DFT results

compound  system  method  remark  harmonic wavenumber [cm-1]
amorphous SiO2 with 4.1 OH per nm²  band of the antisymmetric C-H stretch of CH2 bonded to C and N (the lower in wavenumber of 2 such; one mode per cell) at the reacting site before the step O-H* + (O)2Hf(NEtMe)2* → (O)3Hf(NEtMe)* + HNEtMe (earlier: Hf(NEtMe)4 binds at O-H and loses NEtMe as HNEtMe, then the grafted group loses NEtMe as HNEtMe to another O-H), 1.5 nm² cell  GGA-PBEsol  such values missed their lab check in r2SCAN+rVV10; one small patch, and a learned potential made the glass  2885
clean (0001) surface of ruthenium  band of the Al-C stretch of CH3 bonded to Al (mixed with the rock of CH3 bonded to Al; one mode per cell) at the reacting site after the step AlMe3 → AlMe2* + Me*, 1.0 nm² per periodic cell  rev-vdW-DF2  such values missed their lab check in r2SCAN+rVV10; the product may have lower forms  640